PBEsol run on MoTiSiGe3 (space group No. 5), -1.5% biaxial strain parallel to (010) (remark: without LO-TO splitting) finished: top zone-centre optical mode = 378 cm^-1
PBEsol run on Ga2AlP2As (space group No. 8) finished: incompressibility = 80 GPa
r²SCAN run on LaYSe4 (space group C2/m) finished: Hill-averaged shear modulus G_H = 20.41 GPa, VRH Young's modulus = 54.88 GPa, max. Γ phonon freq. (computed cell) = 283.1 cm^-1, ν_VRH = 0.344, polycrystalline P-wave velocity = 4.040 km/s, polycrystalline shear wave velocity = 1.969 km/s
revTPSS run on MgVO3 (space group No. 63), +1.6% (100) biaxial strain, out-of-plane dimension fixed finished: maximum local spin moment = 0.980 μ_B